Calculated properties

DFT-HSE06 gives Pd(Pt) in half-Heusler YbPtBi (on 1 of 16 sublattice sites) a density of states N(E) averaged over approximately E_F ± 0.4 eV of 1.186 states/eV per atom. r2SCAN+SOC gives Vac(Ir)^{0} in lanthanum iridium palladium telluride (La4IrPdTe2) (space group P2/m, monoclinic) (32 atoms/cell) a density of states N(E) averaged over approximately E_F ± 0.4 eV of 0.689 states/eV per atom. BEEF-vdW predicts that Sc5GeTe5 (space group P-1, triclinic) has a density of states N(E) averaged over approximately E_F ± 0.4 eV of 0.334 states/eV per atom. DFT-PBEsol predicts that LaNi2In intermetallic (space group Pmma, orthorhombic) has a density of states N(E) averaged over approximately E_F ± 0.4 eV of 0.650 states/eV per atom. DFT-r2SCAN gives Ti2NiAl intermetallic (space group P4/mmm, tetragonal) a density of states N(E) averaged over approximately E_F ± 0.4 eV of 1.026 states/eV per atom. DFT-HSE06 gives Zn(Pd) (next to 11 Ag and 1 Pd) in Pd3Ag13 intermetallic (space group Amm2, orthorhombic) (on 1 of 6 sublattice sites) a density of states N(E) averaged over approximately E_F ± 0.4 eV of 0.233 states/eV per atom. DFT-r2SCAN gives plutonium trihydride (PuH3) (space group P-3m1, trigonal) a density of states N(E) averaged over approximately E_F ± 0.4 eV of 0.273 states/eV per atom and a largest local magnetic moment (spin contribution) of 4.907 Bohr magnetons. N12 predicts that Zn(Au) in Sc3CoAu2 intermetallic (space group P4/mmm, tetragonal) (25% Zn-doped) has a density of states N(E) averaged over approximately E_F ± 0.4 eV of 0.796 states/eV per atom, a spin polarization near the Fermi level of 1.03 % and a largest local magnetic moment (spin contribution) of 0.581 Bohr magnetons. MS1 predicts that titanium molybdenum selenide (TiMo2Se6) (space group P3m1, trigonal) has a density of states N(E) averaged over approximately E_F ± 0.4 eV of 0.169 states/eV per atom. r2SCAN+SOC gives Au5Ag7 intermetallic (space group Pmm2, orthorhombic) a density of states N(E) averaged over approximately E_F ± 0.4 eV of 0.263 states/eV per atom. optB88-vdW gives C(i)^{0} in tungsten molybdenum chromium nitride (W2MoCrN4) (space group P-6m2, hexagonal) (32 atoms/cell) a density of states N(E) averaged over approximately E_F ± 0.4 eV of 0.520 states/eV per atom. r2SCAN+SOC gives a neutral Nb vacancy in Nb4Pd5 (space group I4/mmm) (27-atom cell) a density of states N(E) averaged over approximately E_F ± 0.4 eV of 0.802 states/eV per atom. DFT-PBEsol gives Vac(In)^{0} in calcium palladium indium germanide (Ca3Pd2In3Ge) (space group P31m, trigonal) (27 atoms/cell) a density of states N(E) averaged over approximately E_F ± 0.4 eV of 0.445 states/eV per atom. OFR2 gives a neutral Pd vacancy (next to 4 Se and 2 Te) in Pd2TeSe3 (space group Pc) (24-atom cell) a density of states N(E) averaged over approximately E_F ± 0.4 eV of 0.585 states/eV per atom. DFT-r2SCAN predicts that indium tin bismuth antimonide (In2Sn2BiSb) (space group P-4m2, tetragonal) (remark: doubtful) has a density of states N(E) averaged over approximately E_F ± 0.4 eV of 0.322 states/eV per atom. DFT-PBEsol gives Nb(Pt)^{0} in Nb6VPt intermetallic (space group I4/mmm, tetragonal) (32 atoms/cell) a density of states N(E) averaged over approximately E_F ± 0.4 eV of 1.003 states/eV per atom.